| Formula | Space group | System | Method | Remark | Result |
|---|---|---|---|---|---|
| SrCuSbTe3 | P21/m | mobile holes (h⁺) | HSE06 + spin-orbit coupling | - | highest power factor over relaxation time (900 K) 22 ×10¹⁰ W/(m K² s) |
| WMo3Se4S4 | P3m1 | mobile holes (h⁺) | r2SCAN + spin-orbit coupling | The undoped crystal's own electrons and holes change the coefficient by 10 μV/K or more up to 10¹⁸ per cm³ at 600 K and up to 10¹⁹ at 900 K, and the second set's often at heavier doping and lower temperature too. Those values hang on the gap, and on giving electrons and holes the same relaxation time. r2SCAN usually makes a gap too narrow. HSE06 gives these bands a gap of 0.90 eV | highest power factor over relaxation time (300 K) 5.5 ×10¹⁰ W/(m K² s); highest power factor over relaxation time (600 K) 15 ×10¹⁰ W/(m K² s); highest power factor over relaxation time (900 K) 30 ×10¹⁰ W/(m K² s) |
| Cu2MgSnSe4 | P-42m | mobile holes (h⁺) | HSE06 + spin-orbit coupling | - | highest power factor over relaxation time (with a coefficient of at least 100 microvolt per K, 300 K) 7.9 ×10¹⁰ W/(m K² s) |
| Sr3SeS2 | P-3m1 | mobile holes (h⁺) | HSE06 + spin-orbit coupling | - | highest power factor over relaxation time (with a coefficient of at least 100 microvolt per K, 300 K) 4.9 ×10¹⁰ W/(m K² s) |
| Pd2Sc2O7 | Fd-3m | mobile holes (h⁺) | HSE06 + spin-orbit coupling | The holes are so heavy that they may hop rather than move in bands, which the calculation assumes | highest power factor over relaxation time (300 K) 20 ×10¹⁰ W/(m K² s); highest power factor over relaxation time (600 K) 26 ×10¹⁰ W/(m K² s); highest power factor over relaxation time (900 K) 27 ×10¹⁰ W/(m K² s) |
| 15R-ZnS | - | mobile holes (h⁺) | r2SCAN + spin-orbit coupling | - | highest power factor over relaxation time (with a coefficient of at least 100 microvolt per K, 300 K) 9.6 ×10¹⁰ W/(m K² s) |
| K5AuP2 | P63/mmc | mobile holes (h⁺) | HSE06 + spin-orbit coupling | - | highest power factor over relaxation time (300 K) 18 ×10¹⁰ W/(m K² s); highest power factor over relaxation time (600 K) 20 ×10¹⁰ W/(m K² s); highest power factor over relaxation time (900 K) 19 ×10¹⁰ W/(m K² s) |
| La2Cu2O2SeS | P4mm | n-type conduction | HSE06 + spin-orbit coupling | - | highest power factor over relaxation time (300 K) 6.9 ×10¹⁰ W/(m K² s); highest power factor over relaxation time (600 K) 21 ×10¹⁰ W/(m K² s); highest power factor over relaxation time (900 K) 46 ×10¹⁰ W/(m K² s) |
| BaAgBiSe3 | P21/m | mobile holes (h⁺) | HSE06 + spin-orbit coupling | - | highest power factor over relaxation time (900 K) 16 ×10¹⁰ W/(m K² s) |
| Ag4CdSi2S7 | Cc | mobile holes (h⁺) | r2SCAN + spin-orbit coupling | - | highest power factor over relaxation time (900 K) 11 ×10¹⁰ W/(m K² s) |
| Ge5Te4Se | C2/m | mobile holes (h⁺) | HSE06 + spin-orbit coupling | - | highest power factor over relaxation time (900 K) 170 ×10¹⁰ W/(m K² s) |
| Ba2BiScO6 | Fm-3m | holes | HSE06 + spin-orbit coupling | - | highest power factor over relaxation time (300 K) 34 ×10¹⁰ W/(m K² s); highest power factor over relaxation time (600 K) 63 ×10¹⁰ W/(m K² s); highest power factor over relaxation time (900 K) 79 ×10¹⁰ W/(m K² s) |
| K3NO4 | Pnma | mobile holes (h⁺) | HSE06 + spin-orbit coupling | The holes are so heavy that they may hop rather than move in bands, which the calculation assumes | highest power factor over relaxation time (900 K) 6.1 ×10¹⁰ W/(m K² s) |
| Sn4GeTe4Se | R3m | mobile holes (h⁺) | HSE06 + spin-orbit coupling | - | highest power factor over relaxation time (300 K) 15 ×10¹⁰ W/(m K² s); highest power factor over relaxation time (600 K) 45 ×10¹⁰ W/(m K² s); highest power factor over relaxation time (900 K) 78 ×10¹⁰ W/(m K² s) |
| BaSrZrSnO6 | F-43m | n-type conduction | HSE06 + spin-orbit coupling | - | highest power factor over relaxation time (with a coefficient of at least 100 microvolt per K, 300 K) 9.7 ×10¹⁰ W/(m K² s) |
| BaRh2Si9 | C2/c | mobile holes (h⁺) | HSE06 + spin-orbit coupling | - | highest power factor over relaxation time (300 K) 22 ×10¹⁰ W/(m K² s); highest power factor over relaxation time (900 K) 63 ×10¹⁰ W/(m K² s) |
| LaNb7O19 | P321 | n-type conduction | HSE06 + spin-orbit coupling | - | highest power factor over relaxation time (300 K) 6.2 ×10¹⁰ W/(m K² s); highest power factor over relaxation time (600 K) 7.0 ×10¹⁰ W/(m K² s); highest power factor over relaxation time (900 K) 7.6 ×10¹⁰ W/(m K² s) |
| WMo2Se2S4 | P3m1 | mobile holes (h⁺) | HSE06 + spin-orbit coupling | - | highest power factor over relaxation time (300 K) 4.7 ×10¹⁰ W/(m K² s); highest power factor over relaxation time (600 K) 12 ×10¹⁰ W/(m K² s); highest power factor over relaxation time (900 K) 24 ×10¹⁰ W/(m K² s) |
| AlN | R3m | mobile holes (h⁺) | r2SCAN + spin-orbit coupling | - | highest power factor over relaxation time (300 K) 17 ×10¹⁰ W/(m K² s); highest power factor over relaxation time (600 K) 41 ×10¹⁰ W/(m K² s) |
| Ca3AsP | P21/c | electrons | r2SCAN + spin-orbit coupling | The undoped crystal's own electrons and holes change the coefficient by 10 μV/K or more up to 10¹⁸ per cm³ at 900 K, and the second set's often at heavier doping and lower temperature too. Those values hang on the gap, and on giving electrons and holes the same relaxation time. r2SCAN usually makes a gap too narrow. HSE06 gives these bands a gap of 1.48 eV | highest power factor over relaxation time (600 K) 19 ×10¹⁰ W/(m K² s); highest power factor over relaxation time (900 K) 21 ×10¹⁰ W/(m K² s) |
| Sn2Sb2Te4S | P-3m1 | mobile holes (h⁺) | r2SCAN + spin-orbit coupling | The undoped crystal's own electrons and holes change the coefficient by 10 μV/K or more up to 10¹⁸ per cm³ at 300 K, up to 10¹⁹ at 600 K and up to 10²⁰ at 900 K, and the second set's often at heavier doping and lower temperature too. Those values hang on the gap, and on giving electrons and holes the same relaxation time. r2SCAN usually makes a gap too narrow. HSE06 gives these bands a gap of 0.11 eV | highest power factor over relaxation time (with a coefficient of at least 100 microvolt per K, 300 K) 19 ×10¹⁰ W/(m K² s) |
| Ba3Se2S | P-3m1 | mobile holes (h⁺) | HSE06 + spin-orbit coupling | - | highest power factor over relaxation time (with a coefficient of at least 100 microvolt per K, 300 K) 10 ×10¹⁰ W/(m K² s) |
| C4H5LiO2 | C2/c | mobile holes (h⁺) | HSE06 + spin-orbit coupling | - | highest power factor over relaxation time (600 K) 14 ×10¹⁰ W/(m K² s); highest power factor over relaxation time (900 K) 18 ×10¹⁰ W/(m K² s) |
| LaCuSi | P63/mmc | n-type conduction | r2SCAN + spin-orbit coupling | The undoped crystal's own electrons and holes change the coefficient by 10 μV/K or more up to 10²¹ per cm³ at 300 K, up to 10²¹ at 600 K and up to 10²¹ at 900 K, and the second set's often at heavier doping and lower temperature too. Those values hang on the overlap, and on giving electrons and holes the same relaxation time. r2SCAN can close a real gap. HSE06 gives these bands no gap | highest power factor over relaxation time (600 K) 4.9 ×10¹⁰ W/(m K² s); highest power factor over relaxation time (900 K) 7.0 ×10¹⁰ W/(m K² s) |